DFT results

ωB97X-D3(BJ) gives gaseous MoCl(CO)4⁺ (singlet, cation of: tetracarbonylchloromolybdenum) (remark: a ground state's spin is unsure) an interatomic distance d(Mo-Cl) of 2.226 Å, a shortest centre–ligand Mo–C bond distance of 2.002 Å, a longest Mo–C distance from the central atom to a ligand of 2.086 Å, a minimum bond angle θ(C–Mo–C) of 73 deg, a θ_max(C–Mo–C) of 119 deg and a C-Mo-Cl bond angle (min.) of 98 deg. r²SCAN ΔSCF on r²SCAN+rVV10 geometries gives a surface Ru atom (bonded to 9 Ru, and to C of the adsorbate; 1.2 Å below the adsorbate-free surface's top heavy atom; one of 2 alike) beside intact adsorbed MgCp2 on Ru(0001)-(2×2) with 0.25 ML of O in hcp sites (areal coverage of 0.99 per square nanometer) (remark: its lab check passed, but had no case like this; partly dissociated, with a bond stretched by over 18%) a Ru 3d5/2 BE (vs. EF, one-point calibration to experiment) of 279.60 eV, a Ru 3d5/2 core-level shift with respect to the substrate line of -0.39 eV, a Ru 3d5/2 CLS in the initial-state approximation, relative to the substrate peak of -0.36 eV and a final-state contribution to the Ru 3d5/2 core-level shift relative to the substrate peak of -0.03 eV. r²SCAN+rVV10 gives one Li atom on suspended single-layer 1H-MoSe2 with one O substituting for Se on the upper side (as adsorbed, incident from above) (remark: this method missed its lab check) a height above the mid-plane of the sheet of 2.67 Å. rev-vdW-DF2 gives SiH2Cl2* → SiHCl2* + H* on Si-precovered Ni/Si-terminated NiSi(111) (2.6 Si/nm²) (slab area 1.16 × 10⁻¹⁴ cm² per cell) (remark: this method missed its lab check on clean surfaces' barriers; it binds differently on the clean surface) a difference in gas-referenced transition-state energy between the covered and clean surfaces (covered − clean) of 0.12 eV. PBE0-D3(BJ)//ωB97X-D3(BJ) predicts that the gas-phase dissociative electron attachment e⁻ + Si(OEt)3 → Si(OEt)2⁻ + OEt (remark: not checked against measurements; a structure keeps a stray imaginary mode) has a thermodynamic threshold (T = 0 K) of 2.84 eV. r²SCAN+rVV10 gives a supported Ta_2 cluster on bare RuO2(110) (putative ground state, reactive adsorption included) (remark: this method missed its lab check; it reacts with the surface, and a lower structure may well be missing; the slab's magnetism may be an artefact) an energy per atom to break the cluster up completely into isolated adatoms on the surface of -0.34 eV, an energy per atom above the bulk-metal reference of -3.31 eV and a cohesive energy per atom of the adsorbed cluster, including its bonding to the surface, vs. free atoms (positive = bound) of 11.62 eV. transition-state theory on r²SCAN+rVV10 (no better than guessing on published processes) gives the initial uptake of MoOCl4 after the inhibitor (dimethylamino)trimethylsilane (100 Pa; a full layer wherever it stays) on bare molybdenum(110) versus amorphous SiO2, OH coverage 4.1 nm⁻² (precursor partial pressure 10 Pa) (remark: this method missed its lab check on sticking probabilities; first steps on ideal surfaces, not a film's selectivity; one patch of a glass that a learned potential made; the slab has a lower form; this approach missed its lab check on selectivity; uptake on Mo(110) may be too high) a log10 of the relative uptake rate on Mo(110) versus SiO2 at 250 °C of 18.9. HSE06 ΔSCF predicts that an Al atom (bonded to 4 O at 1.77 to 2.04 Å and 1 N at 2.00 Å; bonded to the added N; 0.3 Å into the amorphous In3GaZn2O8 from the interface) at an O vacancy with added NH (charge 0; 1.1 Å into the amorphous In3GaZn2O8 from the interface) in a stack of bilayer of a-Al2O3 on top of a-In3GaZn2O8 (remark: atoms' shifts narrowly missed their lab check; one small model of the interface; the frozen core made Al's shifts 12% off in test molecules; includes this model's interface dipole) has a ΔBE(Al 2p) vs. the interior mean of defect-free amorphous Al2O3 of -0.57 eV. PBE0-D3(BJ) predicts that gaseous ZnCl(OMe) has a d_Zn-Cl (central atom-ligand bond) of 2.065 Å, a d_Zn-O (central atom-ligand bond) of 1.752 Å, an IAO partial charge of the central Zn atom of 1.38 e and a Bader partial charge on the Zn centre of 1.17 e. ωB97X-D3(BJ) predicts that the gas-phase reaction MoOCl4 + SiH3OH → Mo(OSiH3)(OH)Cl4 (second reactant: a molecular model of a lone silanol, in its smallest model; surface modeled: silica) has a Hirshfeld stockholder charge of the first reactant's molybdenum atom of 0.82 e, a d(H–O) of the reacting bond in the second reactant of 0.96 Å and a Mayer bond index for the H-O bond that reacts in the second reactant of 0.94. r²SCAN+rVV10 predicts that one bismuth atom on a free-standing, defect-free hexagonal BN monolayer (at its landing site) has a net atomic charge of Bi from Bader analysis of 0.03 e, a site-projected moment of Bi (Hirshfeld scheme) of 2.82 μ_B, a total magnetic moment of 3 μ_B, a shortest Bi-N distance of 3.54 Å and a shortest Bi-B distance of 3.77 Å. ωB97M-V//r²SCAN+rVV10 predicts that the reaction ZrCl2* + F* + HCl(g) → ZrCl3* + HF(g) at a top Zr atom (originally bonded to 6 F) on (100) crystal plane of beta-phase ZrF4, as a surface (periodic surface cell, 1.54 nm² in area) (remark: not checked against measurements; a state may be metastable) has a reaction energy of the ligand's uptake of 0.59 eV. r²SCAN+rVV10 gives wurtzite AlN containing 8.33 at.% lutetium relative to total cations ((0001)-oriented film at -1% biaxial strain, single Al44Lu4N48 special quasirandom structure) a density ρ of 4.152 g/cm³, an ω_eff,⊥ of the polar phonons (⊥ c) of 666 cm^-1 and an effective polar phonon frequency along c of 597 cm^-1. LAK ΔSCF on r²SCAN geometries gives an O atom (neighbours Ga at 1.86 Å (which has 4 O), Ga at 1.88 Å (4 O), In at 2.18 Å (5 O)) in amorphous multicomponent oxide with In, Ga and Zn cations in a mole ratio of 2:2:1 (defect-free quenched configuration #6) (remark: not checked against measurements; a learned potential made the glass) an O 1s XPS binding energy shift vs. the mean over O atoms in the defect-free film of 0.21 eV. PBE0-D3(BJ) predicts that the gas-phase reaction SiCl3(iPr-amd) → SiCl3 + iPr-amd (iPr-amd: N,N'-diisopropylacetamidinato) (remark: not checked against measurements) has a reaction enthalpy for bond cleavage at 298 K of 401.5 kJ mol⁻¹ and a reaction entropy at 298 K and 1 bar of 218 J/(mol K). harmonic transition-state theory on r²SCAN+rVV10//rev-vdW-DF2 predicts that splitting of CH3NCH* into CH3N* + CH* on the mixed nitrogen/titanium-terminated TiN(100) surface (remark: the same calculation in rev-vdW-DF2 missed its lab check on barriers) has a log10 kf(200 °C) in s⁻¹ of -4.5, a log10 kf(300 °C) in s⁻¹ of -1.5, a log10 kf(400 °C) in s⁻¹ of 0.7 and a log₁₀(k_−1/s⁻¹), reverse step, per site with θ = 1 for each reacting adsorbate, T = 300 °C of 6.5. PBEsol gives Ni substituting for W at the Σ9 (114)[1-10] symmetric tilt grain boundary in bcc W (Ni at one atom per 0.21 nm² of GB, loading along the GB normal at 0 K, no Poisson relaxation, 34-site bicrystal cell, narrowest dimension 4.5 Å, GB separation 13 Å, strain from clean bicrystal length L0, σ > 0 in tension) a normal stress σ at a strain of 0% of 11.6 GPa, a normal stress σ at a strain of 3% of 20.7 GPa, a normal stress σ at a strain of 6% of 27.6 GPa and a normal stress σ at a strain of 9% of 31.8 GPa. LAK on r²SCAN geometries gives an O atom (bonded to 2 In and 1 Ga; 2.85 Å from the defect) at an O vacancy (charge +2; the missing O was bonded to 2 In and 1 Zn; nearest metals Zn at 2.2 Å, In at 2.3 Å, In at 2.7 Å, Zn at 3.2 Å and In at 3.3 Å) in amorphous multicomponent oxide with In, Ga and Zn cations in a mole ratio of 5:1:3 (remark: such values missed their lab check; a learned potential made the glass) a ¹⁷O quadrupole coupling constant (C_Q) of 4.76 MHz. r2SCAN predicts that an excess Cu atom in non-crystalline Y2O3 (total cell charge 0, mean over cells of the lowest-energy site) (remark: a learned potential made the glass; charge or spin leaves the guest in some cells) has a net atomic charge of Cu from Bader analysis of 0.26 e and a total magnetic moment of 1 μ_B. optB88-vdW//r²SCAN+rVV10 gives the reaction O-[C3H9Si]* + TaCl5 → O-TaCl4* + [C3H9Si]Cl at a full inhibitor layer of (dimethylamino)trimethylsilane (bound by SiMe3(NMe2) + H* → SiC3H9* + C2H7N; 2.8 per nm²) on OH-terminated amorphous SiO2 (4.1 OH nm⁻²) (1.45 nm² of surface per supercell) (remark: not checked against measurements; one patch of a glass that a learned potential made; the slab has a lower form) a reaction energy with the products still adsorbed, referenced to the separated reactants of -0.28 eV and an overall energy change of reaction from isolated reactants to isolated products of -0.43 eV. PBEsol ΔSCF on r²SCAN+rVV10 geometries gives a C atom (in C3H9Si; bonded to 3 H and Si; one of 3 alike) of the adsorbed product of the step SiMe3(NMe2) → SiMe3* + NMe2* on clean Al(111) (areal coverage of 0.91 per square nanometer) (remark: its lab check passed, but had no case like this; the product may have lower forms) a C 1s BE (vs. EF, one-point calibration to experiment) of 283.97 eV. r²SCAN+rVV10 predicts that the reaction Si-C + NH3 → Si-NH2 + H-C of one molecule with one Si-C bond in amorphous SiOCN with 11% H (modelled as Si40O40N18C10H14) (at one 1.86 Å bond picked as typical, with the attacked Si bonded to 2 O, 1 N and 1 C, and the leaving C to 2 H and 2 Si at angles of 109°, 110° and 112° to the bond) (remark: the glass is a bond-switching model) has a zero-point contribution to the precursor-state energy (referenced to the gas-phase molecule and pristine glass) of 0.09 eV, a zero-point energy (ZPE) contribution to the transition state energy, referenced to the isolated molecule and the empty glass of -0.02 eV and a ZPE correction to ΔE_rxn (relative to the separated gas molecule and glass) of 0.13 eV. r2SCAN predicts that phosphorus substituting for aluminum at the Σ5 (310)[001] symmetric tilt grain boundary in θ-CuAl2 (solute on the Al site 2.3 Å away from the interface plane, boundary area of 0.91 nm² per solute atom) (remark: not checked against measurements) has an impurity segregation energy with respect to a substitutional lattice site in bulk CuAl2 (negative if bound) of 0.07 eV. r2SCAN predicts that Rh1 Zn1 [Pm-3m, #221] (remark: not checked against measurements) has a (ħω_p)² of 53.2 eV².